{"compound": "As dangling bond (backed by two Ga and one In) with added OH near the interface of Al2O3 on In0.5Ga0.5As(110)", "system": "In₀.₅Ga₀.₅As side, 0.6 Å from interface 1, i.e. the upper (110) face of In₀.₅Ga₀.₅As meeting Al₂O₃", "method": "r²SCAN", "remark": "one site in one model; one charge is only metastable; a lower structure may be missing; the passivant also bonds to other atoms; the passivant doesn't stay bonded at the defect; the defect moves or rebonds away from this site; a nearby site is lower; a lower state of another sort isn't counted; its depth differs with its charge; the same calculation in HSE06 missed its lab check", "transition level above valence band of In0.5Ga0.5As (0/-1) [eV]": -0.55}
{"compound": "P-vacancy defect near the interface of a pseudomorphically strained In₀.₅Ga₀.₅As epilayer on InP(001)", "system": "2.3 Å deep in InP, measured from interface 1", "method": "TASK", "remark": "one site in one model; a metastable level in HSE06; the same calculation in HSE06 missed its lab check", "transition level above valence band of In0.5Ga0.5As (+1/0) [eV]": 0.54, "transition level above valence band of In0.5Ga0.5As (0/-1) [eV]": 0.38}
{"compound": "As vacancy near the interface of pseudomorphic In₀.₅Al₀.₅As on In₀.₅Ga₀.₅As(001)", "system": "in the In₀.₅Ga₀.₅As, 9.5 Å away from interface 2, site bonded to 2 gallium and 2 indium atoms", "method": "TASK", "remark": "one site in one model; a metastable level in HSE06; the same calculation in HSE06 missed its lab check", "transition level above valence band of In0.5Ga0.5As (+1/0) [eV]": 0.69}